DFT results

According to r2SCAN meta-GGA, Al at the (11-24)[1-100] symmetric tilt grain boundary in hcp Ru (most stable interstitial site, one solute atom per 0.65 nm²) (remark: this method missed its lab check) has a segregation energy from a substitutional site in bulk Ru (negative if bound) of -0.07 eV.